orthorhombic ordered Sn0.25Ge0.125Si0.625 in Pmm2, orthorhombic
functional: DFT (r2SCAN)
volume per atom: 23.7 Å³ per atom

Ti8CO in Fm-3m
functional: WC
volume per atom: 14.3 Å³ per atom

tetragonal barium disulfide in I4/mmm, tetragonal
functional: DFT-PBEsol
remark: doubtful
total (electronic + ionic) dielectric constant: 15.0

rhombohedral BaHfP2 in R-3m, rhombohedral
functional: PET-OMat-S (machine-learned potential)
formation energy per atom: -1.12 eV/atom

orthorhombic CaZn in Cmcm, orthorhombic
functional: hybrid DFT (HSE06)
DOS near EF (about ±0.2 eV): 0.612 states/eV per atom
average Fermi velocity: 5.565 10⁵ m/s

tetragonal Ag2AsN4P in I-4, tetragonal
functional: vdW-DF3-opt1
formation energy per atom: 0.14 eV/atom

Hg4Te3Se in P-43m
functional: hybrid DFT (HSE06)
volume per atom: 33.9 Å³ per atom

ZrSi2C3 in Imm2
functional: SCAN+rVV10
calculated band gap: 0.54 eV

orthorhombic CO4Si in C222_1, orthorhombic
functional: DFT-PBEsol
volume per atom: 10.2 Å³ per atom

RaIn2H6 in R3m
functional: PET-MAD-S 1.6 (machine-learned potential)
wavenumber of the lowest-lying optical phonon at the Brillouin zone centre (negative if imaginary): -340.3 cm^-1

Cd2HgZnS4 in P3m1
functional: HISS
conduction-band effective mass: 0.17 m₀

Zn2Sn2As3Sb in C2, -1.6% biaxial strain in the (001) plane
functional: SG4
remark: without LO-TO splitting
highest-frequency Γ mode without LO–TO splitting: 243 cm^-1

hexagonal yttrium dialuminide in P6/mmm, hexagonal, +1% biaxial strain in the (0001) plane
functional: DFT (r2SCAN)
volume per atom: 21.2 Å³ per atom

rhombohedral BaGePd2 in R-3m, rhombohedral
functional: SevenNet-l3i5 (machine-learned potential)
remark: without LO-TO splitting
highest-frequency Γ mode without LO–TO splitting: 183 cm^-1

orthorhombic CdMg2SSe2 in Imm2, orthorhombic
functional: hybrid DFT (HSE06)
highest phonon frequency at q = 0 for the cell used in the calculation: 338.1 cm^-1

chalcopyrite BeSiAs2 in I-42d
functional: DFT-PBEsol
volume per atom: 18.8 Å³ per atom

monoclinic AlGa2InN2P2 in Pm, monoclinic
functional: DFT-PBEsol
formation energy per atom: -0.28 eV/atom

orthorhombic NO3Sr2Ta in Cmcm, orthorhombic
functional: DFT (r2SCAN)
calculated band gap: 1.39 eV

tetragonal Ca4Zn in I4/mmm, tetragonal
functional: vdW-DF3-opt1
volume per atom: 32.8 Å³ per atom

monoclinic AlGaO3 in Cm, monoclinic
functional: DFT (r2SCAN)
highest phonon frequency at q = 0 for the cell used in the calculation: 861.3 cm^-1

cubic lithium antimonide in Fm-3m, cubic
functional: hybrid DFT (HSE06)
calculated band gap: 1.20 eV
experiment: band gap = 1.25 eV (β)

monoclinic Ag3Co3S5Se in Cm, monoclinic
functional: r2SCAN+rVV10
conduction-band effective mass: 0.41 m₀

monoclinic Al2Cs2P2S in C2/m, monoclinic, +2% biaxial strain in the (001) plane
functional: PBEsol+D3(BJ)
volume per atom: 26.6 Å³ per atom

cubic Nb2VW in Fm-3m, cubic
functional: DFT (r2SCAN)
volume per atom: 16.3 Å³ per atom